Computed values

Calculations on an O atom (bonded to 1 In, 2 Ga and 1 Zn; 2.61 Å from the defect) at interstitial H (charge -1; as H on metal; nearest metals Zn at 1.7 Å, In at 1.9 Å, Zn at 2.4 Å, In at 3.1 Å and Ga at 3.5 Å) in amorphous InGaZnO4 with LAK on r2SCAN geometries (remark: such values missed their lab check; a learned potential made the glass; usually not the lowest form at this charge; the sign means little, as η is near 1) yield a nuclear quadrupole coupling constant C_Q of ¹⁷O of 2.35 MHz.
With DFT-r2SCAN, we obtain for an O atom (bonded to 1 In and 3 Zn; 2.58 Å from the defect) at an O vacancy holding one H (charge -1; as H on metal; the missing O was bonded to 2 In and 2 Zn; nearest metals Zn at 1.6 Å, In at 1.9 Å, Zn at 2.3 Å, In at 2.8 Å and Zn at 3.5 Å) in a-In–Ga–Zn–O with cation ratio In:Ga:Zn = 1:1:2 (remark: such values missed their lab check; a learned potential made the glass; metals trap two of the electrons, and in HSE06 such forms are almost never as stable as charge +1; the sign means little, as η is near 1) a nuclear quadrupole coupling constant C_Q of ¹⁷O of -1.87 MHz and a quadrupolar asymmetry parameter η_Q of 0.93.